DFT (r2SCAN) run on AcMn₂As₂ [I4/mmm] finished: net magnetic moment μ = 0.00 Bohr magnetons per atom
DFT-PBE run on Ta₂CrCo₃Sb₃ [Imm2] finished: theoretical density = 10.07 g/cm3, signed distance to the hull of all other phases (positive above) = 11 meV per atom, cohesive energy = 5.02 eV/atom, DOS at the Fermi level = 0.49 per eV per atom
DFT-PBE run on Cs₁₂Ag₂S₅ [C2/m] finished: formation enthalpy = -0.77 eV/atom
r2SCAN+rVV10 run on LiScCrF₆ [P2/c] finished: largest local moment = 3.02 Bohr magnetons, magnetization = 0.00 T, energy advantage of parallel spin alignment over the best alternative arrangement = -85.3 meV per magnetic atom
r2SCAN+U run on Cs₃NiO₂(O₂)₂ [C2/c] finished: theoretical min. direct gap = 0.54 eV
DFT (r2SCAN) run on UPd₂Si₂ [I4/mmm] finished: largest local moment = 2.38 Bohr magnetons, magnetization = 0.00 T, magnitude of the spin polarisation P at the Fermi energy = 0.0 %, energy advantage of parallel spin alignment over the best alternative arrangement = -69 meV per magnetic atom; vs measured: ordered moment 2 μB (ThCr2Si2 type, for U)
DFT (r2SCAN) run on thallium carbonate (Tl₂CO₃) [R32] finished: theoretical density = 6.08 g/cm3, signed distance to the hull of all other phases (positive above) = 25 meV per atom, cohesive energy = 4.59 eV/atom; vs measured: Tl2CO3 (monoclinic, C2/m): density 7.11 g/cm³ (298 K)
DFT-PBE run on CuCrSnS₄ [Imma] finished: formation enthalpy = -0.53 eV/atom
DFT (r2SCAN) run on ZrMn₆Fe₂Sn₄ [P6/mmm] finished: net magnetic moment μ = 2.05 Bohr magnetons per atom
DFT (r2SCAN) run on Be₃OF₄ [Ima2] finished: net magnetic moment μ = 0.00 Bohr magnetons per atom
HSEsol run on Cs₂AgCl₄ [P4/mmm] finished: net magnetic moment μ = 0.00 Bohr magnetons per atom
DFT (r2SCAN) run on Li₇Ge₂AsO₁₀ [C2/m] finished: formation enthalpy = -2.05 eV/atom
r2SCAN+rVV10 run on SrHgBr₄ [I4₁/a] finished: mean atomic volume = 31.8 A^3/atom
DFT (r2SCAN) run on LiPd2Cu [Fm-3m] finished: theoretical density = 8.97 g/cm3, cohesive energy = 3.70 eV/atom, DOS at the Fermi level = 0.336 per eV per atom
GW (G₀W₀@r2SCAN) run on PdGa2S4 [I4/m], start: r²SCAN finished: theoretical bandgap = 2.99 eV
hybrid DFT (HSE06) run on cubic perovskite CsCdF3 [Pm-3m] finished: net magnetic moment μ = 0.00 Bohr magnetons per atom